First-principles data

compound & theory & remark & result \\
\hline
a-Ge$_{32}$Sn$_{12}$Te$_{41}$Se$_{15}$ & r²SCAN with HSE06's shift & a learned potential made the glass & n at 1550 nm 4.405 \\
amorphous 63.5SiO$_{2}$-32.3GeO$_{2}$-4.2Al$_{2}$O$_{3}$ (mol%) & r²SCAN with HSE06's shift & a learned potential made the glass & computed Tauc gap 5.61 eV; n at 633 nm 1.535 \\
a-As$_{36}$Ga$_{28}$S$_{36}$ & r²SCAN with HSE06's shift & a learned potential made the glass & n at 1550 nm 2.904 \\
amorphous Sb25As18Ge12Se45 & r²SCAN & a learned potential made the glass & DC dielectric constant 17.2 \\
a-Ge$_{35}$Se$_{36}$Te$_{29}$ & r²SCAN with HSE06's shift & a learned potential made the glass & n at 1550 nm 3.331 \\
amorphous 44.9La$_{2}$O$_{3}$-24.6Al$_{2}$O$_{3}$-30.5SrO (mol%) & r²SCAN & a learned potential made the glass & DC dielectric constant 18.8 \\
amorphous Fe76B14C10 & r²SCAN & a learned potential made the glass & ρ 7.312 g/cc; mean coordination number ⟨r⟩ 11.9; average bond distance 2.449 Å; formation energy 0.102 eV per atom \\
amorphous Si54N33C13 at 2.894 g/cm³ & r²SCAN & a learned potential made the glass & DC dielectric constant 13.5 \\
a-Ge$_{30}$Te$_{26}$S$_{24}$Se$_{20}$ & r²SCAN+rVV10 & a learned potential made the glass & ρ 4.216 g/cc; Young's modulus E 18.6 GPa; mean coordination number ⟨r⟩ 2.61; average bond distance 2.425 Å; formation energy -0.136 eV per atom \\
a-Ge$_{29}$Sn$_{14}$Se$_{57}$ & r²SCAN with HSE06's shift & a learned potential made the glass & n at 1550 nm 3.060 \\
amorphous 51.6SnO$_{2}$-40.9ZnO-7.5Ga$_{2}$O$_{3}$ (mol%) & r²SCAN with HSE06's shift & a learned potential made the glass & n at 633 nm 2.050 \\
a-Ge$_{40}$Se$_{46}$S$_{14}$ & r²SCAN with HSE06's shift & a learned potential made the glass; this method failed a lab check: Tauc gap, between like materials & computed Tauc gap 1.36 eV \\